With hybrid DFT (HSE06), we obtain for orthorhombic Na2CdAcF8 (space group Pmmm) a sizes of the largest moments within atomic spheres (F) of 0.48 μB.
Calculations on monoclinic C16H16NOP (space group P2_1) with r2SCAN+rVV10 yield an electron mass (along b) of 12 m_e and an electron mass (at 2° from a) of 12 m_e.
Calculations on orthorhombic Ti2IrZn2 (space group Cmmm) with DFT (r2SCAN) yield a sizes of spin moments (with spin-orbit coupling, Ti) of 0.57 μB.
With DFT (r2SCAN), we obtain for cubic VRhGa2 (space group Fm-3m) a plasma frequency of 5.21 eV, a rms Fermi velocity of 6.31 ×10⁵ m/s, a resistivity times mean free path of 11.8 ×10⁻¹⁶ Ω m² and a spin polarisation of current of 14 %.
With r2SCAN+U+rVV10, we obtain for monoclinic Al2TiI4Br4 (space group C2/m) a magnetic moment of 0.00 μB per atom.
With DFT (r2SCAN), we obtain for orthorhombic YVS3 (space group Pnma) a formation energy of -1.79 eV per atom.
With r2SCAN+U, we obtain for rhombohedral LiMn3(HSeO3)6(SeO3)2 (space group R-3) a quadrupole coupling size (Mn) of 9.36 MHz, a highest NQR line (Mn) of 2.56 MHz, a field gradient Vzz (H) of 2.71 ×10²¹ V/m², a field gradient's asymmetry (H) of 0.16, a quadrupole coupling size (H) of 0.187 MHz and a highest NQR line (H) of 0.148 MHz.
Calculations on tetragonal Ba4AgIn2 (space group I4/mmm) with DFT (r2SCAN) yield a formation energy of -0.36 eV per atom.